Simulation summary

Formula & Symmetry & Case & Theory & Remark & E_f [eV] \\
\hline
NaCl-type SnSe & - & neutral Li interstitial, 32-atom host supercell, Sn-rich regime & DFT (PBEsol) & doubtful: it includes the strain energy of another functional's geometry & -0.69 \\
Fe7B3 & P63mc, no. 186 & neutral B-on-Fe antisite defect (site 1 of 3), 40-atom host supercell, Fe-rich regime & HSE06 hybrid DFT & doubtful: it includes the strain energy of another functional's geometry & 2.67 \\
InGa4AlSb6 & Cm, no. 8 & neutral Sb vacancy (site 2 of 4), 36-atom simulation cell, with respect to the elemental phases & MS-PBEl & doubtful: it includes the strain energy of another functional's geometry & 2.99 \\
Cu3Si & Pmmn, no. 59 & neutral Cu-on-Si antisite defect, 32-atom host supercell, Si-rich regime & r2SCAN+D3(BJ) & doubtful: it includes the strain energy of another functional's geometry & 0.41 \\